1. MgAl2O4 spinel (Fd-3m), -1.5% biaxial strain in the (110) plane, other dimensions held: GGA-PBEsol mh* (harmonic average over directions) 2.064 m₀, strain energy per atom 6.815 meV/atom, average in-plane stress (σxx + σyy)/2 (tensile > 0) -7.399 GPa